Computed values

Ag2ICl in P4/mmm
functional: GFN1-xTB (tight binding)
remark: doubtful: the cell and its end members may not have kept one structure
mixing enthalpy with respect to Fm-3m AgCl and Fm-3m AgI: -19.76 meV per atom

ordered AgI0.25Cl0.75 in No. 221
functional: HSEsol
remark: doubtful: it includes the strain energy of another functional's geometry
mixing enthalpy with respect to Fm-3m AgCl and Fm-3m AgI: 19.41 meV per atom